Relaxed structures from a DFT study of a Ge vacancy near the interface of SiO2 on Si0.5Ge0.5(001) strained to Si

They can include metastable forms and reference structures, such as a clean host or a free molecule. Learned potentials proposed many of the starting structures, and made any amorphous part.

A periodic cell (Ge43H6O69Si89, charge -2), relaxed in HSE06:
207
Lattice="10.8886 0 0 0 10.8886 0 0.5626 0.159 30.5215" pbc="T T T"
O 2.855 8.187 0.137
O 8.318 2.73 0.361
Si 1.705 7.097 0.611
Si 4.428 4.123 0.694
Si 3.924 9.34 0.654
Si 1.301 1.302 0.782
Si 9.151 9.163 0.83
Si 7.208 1.65 0.939
Si 7.549 7.37 0.869
Si 9.258 3.903 1.053
Si 2.833 5.409 1.869
Ge 0.141 8.211 2.002
Ge 5.601 8.216 1.96
Si 2.793 10.884 2.036
Ge 10.927 2.692 2.219
Si 8.246 10.868 2.193
Ge 5.747 3.018 2.326
Si 8.023 5.523 2.315
Ge 4.47 6.509 3.331
Ge 4.225 1.395 3.363
Si 1.575 4.075 3.403
Ge 9.698 6.777 3.465
Si 1.532 9.498 3.451
Si 6.889 9.516 3.519
Ge 9.498 1.406 3.637
Si 6.354 4.747 4.102
Si 3.007 8.047 4.706
Si 2.951 2.773 4.816
Si 8.315 8.157 4.846
Si 8.098 2.975 4.923
Ge 0.188 5.367 4.855
Ge 0.133 10.832 4.907
Ge 5.547 10.892 4.876
Si 4.508 4.122 5.981
Ge 6.945 6.526 5.973
Ge 1.603 1.348 6.201
Ge 1.654 6.748 6.188
Si 4.209 9.434 6.191
Ge 7.004 1.356 6.277
Si 9.689 4.023 6.273
Si 9.654 9.456 6.263
Si 3.052 5.326 7.489
Ge 5.665 8.049 7.485
Ge 0.214 2.691 7.644
Ge 5.586 2.745 7.621
Si 8.339 5.396 7.587
Ge 0.219 8.116 7.598
Si 2.889 10.786 7.594
Si 8.34 10.813 7.641
Ge 4.219 1.308 8.983
Si 1.664 4.045 8.957
Si 7.031 4.048 9.011
Ge 9.699 6.731 8.997
Ge 4.256 6.753 8.987
Si 6.986 9.434 8.968
Si 1.555 9.479 9.018
Ge 9.677 1.314 9.051
Si 2.93 2.697 10.408
Si 8.339 2.72 10.444
Ge 0.228 5.333 10.376
Ge 5.648 5.371 10.421
Si 8.348 8.124 10.362
Si 2.906 8.151 10.402
Ge 5.601 10.809 10.376
Ge 11.065 10.796 10.448
Ge 1.601 1.316 11.821
Ge 6.95 1.336 11.825
Si 4.264 4.028 11.823
Si 9.721 4.034 11.827
Ge 1.585 6.731 11.808
Ge 7.046 6.767 11.829
Si 9.631 9.44 11.788
Si 4.209 9.524 11.81
Si 8.258 10.757 13.15
Ge 11.104 2.69 13.224
Si 2.955 5.364 13.218
Si 8.388 5.372 13.24
Ge 10.996 8.076 13.176
Ge 5.62 8.2 13.162
Ge 5.594 2.74 13.327
Si 2.905 10.841 13.284
Ge 9.641 1.214 14.472
Si 1.49 9.412 14.53
Si 1.627 4.035 14.613
Ge 4.298 6.812 14.595
Si 6.937 9.496 14.643
Si 7.054 4.105 14.691
Ge 9.663 6.745 14.728
Ge 4.199 1.355 14.793
Si 10.954 10.678 15.838
Si 8.395 2.619 15.924
Si 2.826 8.125 15.944
Ge 11.162 5.35 16.042
Ge 5.848 5.664 16.087
Si 8.261 8.18 16.063
Si 3.038 2.954 16.188
Ge 5.645 10.847 16.154
O 1.074 0.803 16.636
Si 10.094 3.583 17.19
Si 4.255 4.558 17.322
Si 4.004 9.559 17.335
Si 9.441 9.701 17.321
Si 7.345 1.133 17.392
Si 1.851 6.533 17.368
Si 0.809 1.984 17.706
O 2.306 2.62 17.678
Ge 6.945 7.133 17.782
O 3.096 5.595 17.884
O 8.442 10.894 17.885
H 3.092 10.508 18.03
H 9.654 3.997 18.536
O 5.046 3.936 18.609
O 10.016 8.909 18.646
O 6.849 1.984 18.703
O 1.116 7.141 18.696
Si 5.334 8.512 18.892
O 11.225 1.275 19.083
Si 6.346 3.368 19.368
Si 10.654 7.635 19.42
O 7.567 4.441 19.451
O 9.604 6.391 19.505
Si 8.023 5.997 19.679
O 5.928 9.807 19.74
O 4.731 7.514 20.062
Si 10.934 1.252 20.658
O 5.854 3.069 20.866
O 11.07 8.143 20.901
O 9.347 1.188 21.03
Si 5.644 10.38 21.227
O 0.711 10.775 21.238
O 4.655 0.764 21.296
O 0.684 2.592 21.262
O 7.755 6.284 21.276
O 3.274 2.95 21.552
Si 4.735 2.318 21.743
Si 4.562 7.655 21.668
O 7.05 10.868 21.827
Si 10.944 9.432 21.862
O 1.615 4.947 21.98
Si 8.598 0.239 22.122
Si 1.812 3.332 22.134
O 3.049 7.246 22.058
O 4.935 9.185 22.07
O 9.364 9.704 22.113
O 5.531 6.669 22.489
Si 7.025 6.111 22.717
Si 2.325 6.072 22.899
O 6.959 4.565 23.209
O 5.241 2.499 23.268
O 0.786 9.163 23.266
O 8.711 0.924 23.568
O 1.583 2.801 23.639
O 3.433 5.258 23.742
O 7.716 6.982 23.895
O 1.291 6.707 23.952
Si 6.184 3.483 24.145
H 1.931 3.268 24.399
Si 0.652 8.096 24.468
O 10.002 7.821 24.782
Si 8.114 1.216 25.034
O 7.214 2.558 24.967
O 5.271 4.276 25.214
Si 8.582 7.252 25.242
Si 3.92 5.15 25.272
O 7.234 10.826 25.52
O 4.194 6.627 25.844
O 1.384 8.656 25.766
O 9.385 1.494 25.983
O 2.706 4.399 26.041
O 8.752 5.84 26.022
O 7.95 8.38 26.223
O 5.464 8.914 26.373
H 2.853 10.599 26.416
Si 6.928 9.602 26.55
O 0.816 2.691 26.695
Si 4.585 7.696 27.003
Si 2.143 9.439 26.965
Si 10.195 2.258 27.151
Si 2.045 3.574 27.275
O 9.394 3.634 27.477
Si 9.016 5.217 27.502
O 3.228 8.374 27.566
O 3.202 2.632 27.873
O 5.349 4.183 27.95
O 1.056 9.95 28.041
O 7.025 10.239 28.039
O 10.266 6.048 28.13
O 5.428 6.855 28.102
O 5.453 1.466 28.236
O 7.649 5.403 28.33
O 10.339 1.189 28.354
O 1.524 4.567 28.417
Si 4.657 2.836 28.556
Si 6.072 5.466 28.661
Si 6.192 0.288 29.092
Si 11.043 10.801 29.094
Si 11.408 5.573 29.197
O 1.442 6.759 29.775
O 9.955 9.816 29.768
O 5.103 10.235 29.827
H 7.898 7.226 29.953
O 7.147 1.047 30.134
O 4.551 3.097 30.138
O 5.82 5.36 30.247
O 1.068 0.443 30.292
O 10.606 4.816 30.35
H 2.521 2.427 30.422

A periodic cell (Ge87H12O138Si178, charge +1, net moment 1 μB), relaxed in HSE06:
415
Lattice="10.8886 10.8886 0 -10.8886 10.8886 0 0.5626 0.159 30.5215" pbc="T T T"
O 2.877 8.074 0.209
O -8.032 8.17 0.151
O -2.52 2.65 0.293
O -2.483 13.536 0.266
Si 1.676 7.007 0.586
Si -6.954 9.326 0.628
Si -6.507 14.959 0.584
Si 4.372 15.05 0.648
Si 1.692 17.977 0.594
Si -1.762 9.079 0.729
Si 1.356 12.003 0.68
Si -9.588 12.1 0.687
Si -3.405 7.324 0.768
Si 9.085 9.075 0.784
Si -3.587 12.417 0.758
Si 7.274 12.411 0.777
Si -1.384 14.627 0.825
Si -1.458 3.777 0.858
Si 3.989 9.096 0.851
Si -3.462 18.19 0.918
Si 2.704 5.235 1.755
Ge -5.272 8.231 1.944
Ge 0.109 8.171 1.947
Si 2.821 16.325 1.897
Si -2.602 5.481 2.016
Si 2.865 10.815 2.034
Si -8.08 10.885 1.998
Ge -5.159 13.68 2.034
Ge 5.691 13.666 2.039
Si -2.509 16.34 2.002
Ge 0.119 19.117 1.966
Si -2.587 10.806 2.111
Ge 0.196 13.481 2.136
Ge 0.08 2.594 2.167
Si 8.21 10.774 2.151
Ge 5.548 7.849 2.411
Ge -6.679 6.795 3.332
Ge -6.67 12.292 3.346
Si 1.514 4.05 3.385
Ge -1.208 6.785 3.441
Si 1.473 9.52 3.378
Si -9.403 9.563 3.416
Ge 4.226 12.263 3.386
Si 1.563 14.969 3.383
Si -3.89 15.097 3.43
Si -3.9 4.143 3.47
Si -4.008 9.561 3.471
Ge -1.245 12.177 3.521
Ge -1.161 17.681 3.45
Si 6.869 9.482 3.58
Ge 9.578 12.131 3.567
Ge 5.528 5.814 4.5
Ge 0.16 5.386 4.827
Si -8.02 8.2 4.751
Si -2.603 8.199 4.798
Si -7.979 13.696 4.773
Si -2.584 13.687 4.838
Si 2.898 13.66 4.8
Ge 0.201 16.28 4.844
Ge 5.556 16.332 4.834
Si -2.581 2.773 4.857
Ge -10.715 10.846 4.919
Ge 0.151 10.816 4.941
Ge -5.354 10.914 4.852
Ge 5.561 10.919 4.9
Si -2.506 19.113 4.856
Si 2.72 8.359 4.974
Si 4.217 4.302 6.037
Ge -3.92 6.826 6.232
Ge 1.535 6.777 6.24
Si -6.732 9.539 6.208
Ge -9.31 12.308 6.219
Ge -3.929 12.308 6.223
Ge 1.556 12.282 6.23
Si -1.225 14.975 6.234
Si 4.199 14.988 6.242
Ge -3.912 17.742 6.185
Ge 1.583 17.706 6.216
Si -1.228 4.076 6.251
Si -1.298 9.505 6.258
Si 4.195 9.58 6.288
Ge 6.978 12.301 6.281
Si -1.215 20.423 6.301
Ge -5.312 13.8 7.523
Si -2.579 5.418 7.622
Si 2.909 5.449 7.638
Ge -5.322 8.231 7.624
Si -8.029 10.886 7.623
Si -2.606 10.899 7.642
Si -2.586 16.317 7.596
Ge 0.181 19.075 7.647
Ge 0.165 2.76 7.656
Ge 0.118 8.213 7.654
Ge 5.604 8.223 7.651
Si 2.831 10.904 7.68
Si 8.318 10.887 7.664
Ge 0.145 13.649 7.658
Ge 5.588 13.686 7.666
Si 2.883 16.325 7.653
Ge -6.689 12.345 8.941
Si 1.566 4.096 9.03
Ge -1.244 6.776 9.042
Si -3.943 9.567 9.034
Ge 4.196 12.289 9.046
Si -3.904 15.01 9.021
Si 1.547 14.984 9.043
Ge -1.242 17.688 9.014
Si 1.538 20.439 9.042
Si -3.894 4.111 9.062
Ge 4.213 6.843 9.071
Si 1.514 9.539 9.052
Si 6.968 9.572 9.06
Ge -1.258 12.26 9.066
Ge 9.65 12.268 9.08
Ge 4.209 17.721 9.067
Si 2.897 2.772 10.434
Ge 0.172 5.406 10.444
Si -2.597 8.198 10.393
Si 8.306 8.188 10.401
Ge -5.328 10.96 10.397
Ge 0.146 16.298 10.437
Si 2.852 8.228 10.469
Ge 0.136 10.864 10.476
Ge 5.57 10.915 10.457
Si -2.599 13.67 10.46
Si 2.877 13.665 10.46
Si 8.309 13.666 10.483
Ge -5.267 16.326 10.461
Ge 5.617 16.329 10.468
Si 2.86 19.123 10.459
Ge 0.156 21.747 10.469
Si -1.291 9.5 11.811
Si 9.61 9.505 11.81
Si -6.712 9.626 11.82
Ge -9.31 12.26 11.841
Ge 1.542 17.687 11.846
Si -1.214 4.095 11.871
Si 4.23 4.096 11.851
Ge -3.876 6.831 11.871
Ge 1.547 6.794 11.863
Si 4.171 9.601 11.853
Ge -3.973 12.313 11.874
Ge 1.566 12.258 11.855
Ge 6.925 12.311 11.892
Si -1.232 14.984 11.86
Si 4.228 14.988 11.861
Ge -3.875 17.718 11.869
Ge 0.187 2.742 13.243
Ge 0.066 8.137 13.214
Ge -5.309 8.283 13.172
Ge 5.578 8.26 13.191
Si -2.662 10.823 13.171
Si 8.237 10.817 13.178
Ge 0.168 13.634 13.243
Ge 0.071 19.027 13.212
Si -2.533 5.435 13.283
Si 2.928 5.422 13.261
Si -8.01 10.911 13.317
Si 2.87 10.906 13.327
Si -2.541 16.32 13.284
Si 2.917 16.32 13.254
Ge -5.336 13.703 13.372
Ge 5.552 13.703 13.377
Ge -1.278 12.156 14.499
Ge 9.621 12.156 14.5
Si 1.472 20.357 14.546
Si 1.599 4.075 14.639
Ge 4.269 6.869 14.628
Si 1.464 9.465 14.553
Si 1.593 14.968 14.633
Ge 4.266 17.775 14.61
Si 6.916 9.549 14.657
Si -3.975 9.554 14.655
Si -3.868 15.051 14.731
Si 7.025 15.053 14.727
Ge -1.247 6.797 14.766
Ge -6.719 12.302 14.829
Ge 4.167 12.3 14.833
Ge -1.247 17.686 14.759
Si 0.05 10.738 15.86
Si 10.946 10.736 15.86
Si 2.801 8.185 15.97
Si -2.517 13.561 15.953
Si 8.376 13.561 15.951
Si 2.805 19.081 15.968
Ge 0.251 5.386 16.07
Ge -5.07 5.736 16.099
Ge 5.824 5.728 16.117
Si -2.642 8.248 16.078
Si 8.25 8.244 16.08
Ge 0.249 16.278 16.066
Si 3.008 3.005 16.227
Ge -5.266 10.893 16.17
Ge 5.622 10.887 16.17
Si 3.001 13.893 16.222
O 1.084 0.89 16.59
O 1.075 11.787 16.584
Si -0.807 3.618 17.228
Si -0.811 14.513 17.226
Si 4.231 15.506 17.338
Si 4.233 4.614 17.352
Si 1.83 6.586 17.38
Si -6.9 9.615 17.367
Si 3.986 9.608 17.364
Si -1.458 9.763 17.355
Si 9.435 9.76 17.353
Si -3.572 12.068 17.407
Si 7.319 12.065 17.403
Si 1.829 17.478 17.374
Si 0.798 2.01 17.727
O 2.287 2.668 17.713
Si 0.792 12.904 17.724
O 2.282 13.56 17.71
Ge -3.949 7.185 17.779
Ge 6.949 7.185 17.788
O 3.073 5.652 17.894
O -2.47 10.949 17.892
O 8.423 10.948 17.888
O 3.073 16.543 17.886
H -7.811 10.578 18.041
H 3.076 10.572 18.04
H -1.243 4.033 18.572
O -5.865 14.874 18.625
H -1.25 14.929 18.568
O 5.027 14.875 18.607
O 1.1 7.21 18.689
O -0.896 8.958 18.667
O -4.078 12.916 18.703
O 6.81 12.912 18.698
O 1.101 18.099 18.685
O -0.895 19.846 18.668
Si -5.55 8.558 18.904
Si 5.339 8.554 18.901
O 0.306 12.117 19.049
O 0.317 1.226 19.055
O -3.339 4.478 19.415
Si -0.252 7.676 19.429
Si -4.565 14.3 19.381
Si 6.322 14.299 19.371
O -3.339 15.369 19.427
Si -0.248 18.565 19.431
O -1.292 6.423 19.466
O -1.288 17.312 19.476
Si -2.868 6.024 19.657
O -4.944 9.845 19.742
O 5.931 9.852 19.731
Si -2.863 16.914 19.673
O -6.127 7.532 20.052
O 4.777 7.526 20.054
Si 0.04 1.247 20.644
Si 0.036 12.136 20.64
O 0.171 8.155 20.911
O -5.044 13.994 20.875
O 5.839 13.997 20.865
O 0.18 19.045 20.911
O -1.546 12.079 21.032
O 9.344 12.078 21.025
O 0.678 2.616 21.174
O -3.133 6.312 21.243
Si -5.236 10.405 21.239
Si 5.645 10.41 21.229
O 0.709 10.787 21.246
O 0.676 13.506 21.165
O -10.178 10.788 21.256
O -6.228 11.673 21.289
O 4.655 11.679 21.29
O -3.12 17.197 21.262
O -7.625 13.85 21.524
O 3.261 13.857 21.522
Si -6.308 7.669 21.661
Si 4.591 7.669 21.662
Si -6.166 13.226 21.738
Si 4.719 13.233 21.735
O 7.049 10.891 21.833
O 1.607 4.97 21.908
Si 0.057 9.444 21.878
O -3.836 10.889 21.853
O 1.596 15.862 21.898
Si 0.056 20.331 21.881
O 3.07 7.261 22.01
O 3.059 18.155 22.015
Si 1.79 3.351 22.072
O -5.94 9.198 22.066
O 4.947 9.202 22.061
O -1.522 9.708 22.129
O 9.361 9.704 22.116
Si -2.283 11.134 22.135
Si 8.601 11.13 22.12
Si 1.785 14.244 22.065
O -5.342 6.678 22.482
O 5.559 6.689 22.494
Si -3.851 6.101 22.684
Si -3.843 16.992 22.704
Si 2.35 6.071 22.829
Si 2.336 16.959 22.824
O -3.891 4.545 23.148
O -3.892 15.436 23.168
O 0.791 9.156 23.277
O -5.661 13.404 23.264
O 5.227 13.413 23.262
O 0.777 20.042 23.285
O 1.518 2.828 23.57
O 3.484 5.233 23.621
O -2.146 11.807 23.589
O 8.726 11.798 23.576
O 1.51 13.719 23.563
O 3.472 16.11 23.604
O 1.366 6.695 23.937
O -3.143 6.944 23.87
O 1.346 17.578 23.932
O -3.135 17.836 23.892
Si -4.676 14.369 24.112
Si 6.218 14.376 24.106
H 1.957 3.24 24.318
H 1.967 14.115 24.309
Si 0.685 8.061 24.454
Si 0.683 18.949 24.465
O -0.84 7.728 24.777
O -0.841 18.635 24.821
Si -2.799 12.066 25.033
Si 8.093 12.075 25.023
O -3.683 13.419 24.958
O 7.218 13.434 24.952
Si 3.922 15.978 25.136
Si 3.919 5.094 25.157
Si -2.275 7.189 25.21
O -5.558 15.214 25.175
O 5.344 15.229 25.172
Si -2.283 18.104 25.24
O -3.695 10.772 25.471
O 7.181 10.807 25.497
O 2.735 4.197 25.819
O 4.042 6.546 25.835
O 1.384 8.627 25.777
O 2.76 15.057 25.803
O 4.032 17.439 25.796
O 1.413 19.511 25.773
O -2.134 5.778 26.011
O 9.338 12.305 26.024
O -1.574 12.315 26.061
O -2.149 16.704 26.06
O -2.908 8.328 26.179
O 7.958 8.364 26.194
O 5.439 8.798 26.208
O -5.423 8.761 26.277
H 2.844 10.599 26.39
Si -3.984 9.506 26.452
Si 6.869 9.535 26.456
H -8.038 10.576 26.488
O 0.799 2.62 26.68
O 0.774 13.555 26.683
Si -6.339 7.582 26.927
Si 4.549 7.634 26.915
Si 2.161 9.425 26.942
Si -8.728 9.381 26.984
Si -0.7 2.184 27.149
Si 2.068 3.513 27.12
Si 2.06 14.431 27.113
Si -0.718 13.108 27.167
O -1.477 3.572 27.493
Si -1.873 5.148 27.478
O -1.504 14.491 27.517
Si -1.89 16.072 27.525
O -7.627 8.322 27.579
O 3.265 8.385 27.562
O -7.696 13.466 27.799
O 3.149 13.491 27.84
O -5.525 15.005 27.905
O -5.506 6.665 27.986
O 5.422 6.804 28.009
O -3.929 10.113 27.961
O 6.851 10.113 27.979
O 5.447 14.825 28.002
O 1.657 4.686 28.14
O 1.108 9.928 28.071
O 1.667 15.659 28.074
O 1.073 20.733 28.1
O -0.65 5.995 28.154
O -5.434 12.3 28.202
O -0.666 16.909 28.214
O -3.233 5.324 28.328
O 10.368 12.006 28.364
O -0.506 12.054 28.394
O -3.248 16.255 28.38
Si -6.248 13.666 28.476
O 5.185 12.131 28.568
Si 4.548 13.617 28.628
Si 6.07 16.216 28.594
Si -4.843 16.316 28.591
Si 0.607 5.499 29.05
Si -4.688 11.096 28.994
Si 0.131 10.722 29.078
Si 11.01 10.698 29.09
Si 0.628 16.404 29.052
Si 6.176 10.983 29.159
O -0.993 9.705 29.671
O 9.88 9.714 29.732
O 1.427 6.707 29.752
O -5.77 10.223 29.829
O 1.441 17.584 29.797
H -3.139 7.23 29.864
O -3.62 11.801 29.977
O 7.308 11.799 29.964
O -0.002 4.497 30.147
H 7.499 7.294 30.054
H 2.494 12.961 30.132
O -6.405 13.929 30.067
O 0.074 15.324 30.106
H 2.434 2.269 30.205
O 5.722 5.347 30.183
O 5.407 9.946 30.156
O 4.288 14.09 30.159
O 5.802 16.218 30.201
O 0.915 11.123 30.438
O -9.939 11.175 30.393
